Compound; Space group; Theory; Density of states within about 0.4 eV of the Fermi energy [states/eV per atom]
RhNb; Pmma, #51; PBEsol; 0.885